optB88-vdW on rev-vdW-DF2 geometries predicts that an ordered monolayer of the thiol C12H10S (R-SH → RS* + ½ H2, R = biphenyl-4-yl) on adsorbate-free Cu(111) surface (1-molecule cell, 3.64 molecules/nm²) (remark: this kind of calculation missed its lab check; without the metal adatoms that real thiolates bind; such changes were mostly too negative; noisy by about 0.05 eV) has a ΔWF upon coating of -0.94 eV.

DD-PBE0 gives substitutional N on the O site in amorphous In-Zn-O (In:Zn = 2:1) (site-averaged, Fermi level at the conduction band minimum (n-type limit), ½N2 and ½O2 references) (remark: a learned potential made the glass; not checked against measurements, and a related check on crystals missed; a single hole may be bound too weakly) an E_f (q = 0) of 4.74 eV.

r²SCAN+rVV10 predicts that the etch step (*Si)2(*SiH)GeH + HCl(g) → (*Si)2GeHCl + *SiH2 (HCl breaking the Ge-Si dimer bond) on Si0.5Ge0.5(100)-(2×1), with one H on each dimer atom (at a site where one Ge atom starts bonded to H at 1.54, Si at 2.40, Si at 2.41, Si at 2.44 Å, 1.22 nm² cell) (remark: not checked against measurements; one random arrangement of the alloy) has a binding energy of the reactant on the surface before reaction (negative if bound) of -0.16 eV and a ΔE_rxn (separated reactants → product) of -0.63 eV.

RPBE//r²SCAN+rVV10 gives the removal of one surface atom as H2O(g) on surface formed by adsorbing H atoms on bare amorphous InGaZnO4 at an areal density of 3.4 nm⁻² (surface area of 1.16 nm² per cell) (remark: not checked against measurements; a rebuilt layer, which a real surface needn't reach; an upper bound; one patch of a glass that a learned potential made) an E_removal (easiest site found, any ligands from the surface) of 1.45 eV.

transition-state theory on rev-vdW-DF2//r²SCAN+rVV10 gives bis(ethylcyclopentadienyl)ruthenium adsorbed on a full inhibitor layer of (dimethylamino)trimethylsilane (bound by SiMe3(NMe2) + H* → SiC3H9* + C2H7N; 0.7 per nm²) on amorphous SiO2 with a methylated surface, used as a model of SiOCH, having 2.8 Si-CH3 and 1.4 OH per square nanometer (1.45 nm² supercell, gas pressure 10 Pa) (remark: not checked against measurements; one patch of a glass that a learned potential made; the slab may have a lower form; with estimated vibrations) a log10 of the fractional coverage of physisorbed or chemisorbed intact molecules in equilibrium with the gas at 250 °C, not counting reactions of -8.8.

HSE06-D3(BJ) on r²SCAN+rVV10 geometries gives monolayer MoS2 on a polar monolayer of CuInP2Se6 (2×2 on 1×1 cells, the polar layer strained to fit, as the polar layer's dipole switches from away from MoS2 to toward it) (remark: not checked against measurements; probably too large, from the D3 term) a change in areal energy density of -3.55 meV Å⁻².

DD-RSH-CAM predicts that K incorporated on the Ti sublattice in rutile titanium dioxide (space group P42/mnm, tetragonal) has a transition level (−/+) above Ev of 0.93 eV, a transition level (−/+) below Ec of 3.15 eV, a transition level (3−/−) above Ev of 1.53 eV and a transition level (3−/−) below Ec of 2.55 eV.

HSE06 on r²SCAN geometries gives Ge (germanium) (space group Fd-3m, cubic) (sheared along [001] on (110), cell otherwise free to relax) (remark: the same calculation in r2SCAN missed its lab check; a rough estimate, from a coarse k-mesh) an ideal shear strength (estimated at the r2SCAN peak strain) of 13.5 GPa.

ωB97M-V//ωB97X-D3(BJ) gives GaCl⁻(g) → Ga⁻(g) + Cl(g) (remark: not checked against measurements; an atom's spin-orbit lowering may be too small) a reaction energy for dissociation at 0 K of 4.73 eV.

HSE06 on r²SCAN+rVV10 geometries predicts that a parallel heterobilayer of SnS2 on GaS with AbbA BcA stacking (sites labeled bottom to top, uppercase for anions and lowercase for cations, strained to the same lattice parameter) (remark: not checked against measurements) has a valence band maximum with respect to the top-side vacuum level, at 0.24 of the Γ→K distance of -6.675 eV, a layer-projected weight of the valence band maximum (VBM) on layer 1 from the bottom of 93 %, a layer-projected weight of the valence band maximum (VBM) on layer 2 from the bottom of 7 %, an EC(M) − E_vac,top of -4.880 eV, a wavefunction weight on layer 1 from the bottom at the conduction band edge Ec of 2 % and a wavefunction weight on layer 2 from the bottom at the conduction band edge Ec of 98 %.

HSE06//r²SCAN+rVV10 predicts that a single Nb atom adsorbed on monolayer MoS2 (remark: the same calculation in r2SCAN+rVV10 missed its lab check on barriers) has an activation energy for adatom hopping along the easiest direction of 0.750 eV.

PBEsol predicts that the Al atom at the [1-100]-axis symmetric tilt grain boundary on the (11-23) plane of hcp Ru (one impurity atom per 0.83 nm²) (remark: the same calculation in r2SCAN missed its lab check) has a solute segregation energy to the lowest-energy site from a substitutional site in bulk Ru (negative if bound) of -0.84 eV.

r2SCAN predicts that the vacancy-H pair (V_Al–H_i) in wurtzite aluminum nitride (space group P63mc, hexagonal) (charge -2, Cs symmetry, local vibrational mode: the 3rd highest of 3, a bend or wag of H across its bond to N) has a harmonic frequency ω of 993 cm⁻¹ and a harmonic wavenumber after ¹⁴N → ¹⁵N isotope substitution at an N site 1.03 Å from the defect H atom of 989 cm⁻¹.

rev-vdW-DF2 gives O2 substituting for Se in freestanding single-layer InSe (remark: one charge is never the lowest in HSE06 (negative U); such values missed their lab check) an acceptor level (−/0) above Ev of 2.21 eV, an acceptor level (−/0) below Ec of -0.75 eV, an ε(0/-1) vs. vacuum of -3.95 eV, a double acceptor level (2−/−) above Ev of 1.91 eV, a double acceptor level (2−/−) below Ec of -0.45 eV and an ε(-1/-2) vs. vacuum of -4.25 eV.

r²SCAN+rVV10 predicts that In/Nb co-doped tetragonal HfO2 (P42/nmc) with 12.5% In and 12.5% Nb on the cation sites (stress-free, Hf24In4Nb4O64 SQS supercell, one configuration) (remark: this method missed its lab check; the tetragonal cell is distorted, and is tetragonal only on average) has an energy relative to the polar o-phase (Pca2_1) of 51.5 meV per formula unit.

PBEsol on r²SCAN geometries predicts that an excess Cu atom dissolved in P-doped SiO2 glass with P:Si of 1:8 (+1 charge state, Fermi level at the middle of the gap, averaged over supercells using the most stable site in each) (remark: not checked against measurements; the glass is a bond-switching model) has an insertion energy relative to bulk Cu of 1.70 eV and a solution energy relative to an isolated Cu atom of -2.38 eV.

B2GP-PLYP-D3(BJ)//ωB97X-D3(BJ) gives the electron-induced dipolar dissociation of gaseous GeFI2 into F⁻ and GeI2⁺ (remark: not checked against measurements) a thermochemical threshold Eth(0 K) of 8.93 eV.

r2SCAN gives an ordered alloy with carbon at a site fraction x = 1/16 on the silicon sublattice of Si (silicon) (space group Fd-3m, cubic) (Si15C (F-43m), uncharged cell, stretched in the [111] direction with all other strains free to relax) (remark: the structure may change to another form before the highest stress) a true stress in tension at 10.6% strain of 15.0 GPa, a true stress in tension at 11.2% strain of 15.2 GPa, a true stress in tension at 12.5% strain of 15.5 GPa, a true stress in tension at 15% strain of 16.5 GPa, a true stress in tension at 17.5% strain of 16.9 GPa and a true stress in tension at 18.8% strain of 17.0 GPa.

scalar-relativistic MP2 predicts that an isolated pair of neutral Zn and Br atoms (lowest electronic state found, relative to the separate atoms) (remark: not checked against measurements) has an interaction energy ΔE_int at 0.35 Å of 4623.0 eV, an interaction energy ΔE_int at 0.4 Å of 3197.6 eV, an interaction energy ΔE_int at 0.45 Å of 2300.7 eV, an interaction energy ΔE_int at 0.5 Å of 1678.2 eV, an interaction energy ΔE_int at 0.6 Å of 939.6 eV and an interaction energy ΔE_int at 0.7 Å of 545.3 eV.

HSE06 gives the F-vacancy pair (F_O–V_Zn) in wurtzite zinc oxide (space group P63mc, hexagonal) (charge +1, spin 1, about Cs symmetry, nucleus: O with 3 Zn at 2.00 to 2.02 Å, with the most spin, mean of 2 alike) an oxygen-17 hyperfine interaction tensor eigenvalue closest to zero of 35.6 MHz, a ¹⁷O A-tensor eigenvalue of intermediate magnitude of 35.8 MHz, a ¹⁷O HFC principal value Aii (greatest in magnitude) of -152 MHz and an A_iso^core(¹⁷O) of 53.9 MHz.

r2SCAN predicts that Ni solute at the CSL-matched Cu(111)‖Ru(0001) interface (0.72 nm² of interface per solute atom, supercell with 13:12 surface cells, rotation angle 16.1°, in-plane strains in Ru of -2.7% and -2.7%) (remark: not checked against measurements; an idealized interface, with no sites tried inside the Ru; the conductor would break within itself first) has an E_seg,FS (solute, bulk Cu substitutional site to Cu fracture surface, negative if bound) of 0.04 eV.

CCSD(T)//ωB97X-D3(BJ) predicts that the gas-phase reaction HfCl4 + Si(NH2)4 → Hf(NH2)Cl3 + SiCl(NH2)3 (second reactant: a molecular model of an amino group; surface modeled: silicon nitride) (remark: not checked against measurements; the pair has a much lower bound form, so the molecule may stay on the site instead) has a ΔrH(298 K) of 36.6 kJ/mol.

PBE0-D3(BJ)/SMD//B3LYP-D4 with no outer waters predicts that the aqueous conversion of [TiOCl3(H2O)2]⁻ (distorted octahedral, singlet) to [TiOCl3]⁻ (tetrahedral, singlet) (stoichiometry completed with H₂O(l)) (remark: not checked against measurements) has a standard free energy change ΔG° at 25 °C of -5.2 kJ/mol.

r²SCAN+rVV10//rev-vdW-DF2 gives the reaction CH3CH2CH3* → CH3CHCH3* + H* on Ni/Si-terminated NiSi(111) (remark: the same calculation in rev-vdW-DF2 missed its lab check) an activation energy (Ea) relative to the adsorbed reactant state of 1.01 eV and a saddle-point energy with respect to the gaseous reactant of 0.65 eV.